According to r2SCAN, intermetallic ScAgAu₃ in No. 8 has a volume per atom of 17.7 Å^3/atom.

According to r2SCAN+rVV10, the cesium palladium fluoride Cs₂PdF₄ in No. 123 has a ΔEf of -2.41 eV atom⁻¹.

At the r2SCAN+rVV10 level, intermetallic Rb₂In₃ in No. 139 shows a net magnetic moment μ of 0.00 Bohr magnetons per atom.

At the PBE level, the lithium palladium silicide Li₂PdSi in No. 216 shows a volume per atom of 13.1 Å^3/atom.